Simulation summary

crystal; functional; remark; result
Ta3N5(001) [Cmcm] covered by BaF2(110) [Fm-3m]; r²SCAN+rVV10; -; "W_sep 1.07 J/m^2; minimum atom–atom distance between film and substrate 2.05 Å; interface dipole potential step ΔV -2.28 eV"
Ge; HSE06; -; calculated smallest direct band-gap energy Eg,dir 0.77 eV
HgCdTe2(100) [P-4m2] [zincblende (110)]/IrP3(110) [Im-3]; r²SCAN+rVV10 with HSE06 band edges; -; "band offset VBM(HgCdTe2) − VBM(IrP3) -0.995 eV; band offset CBM(HgCdTe2) − CBM(IrP3) -1.26 eV"
CaGa2As2(11-20) [R-3m] covered by Au(110) [Fm-3m]; r²SCAN+rVV10; this method failed a lab check: work of separation; W_sep 1.66 J/m^2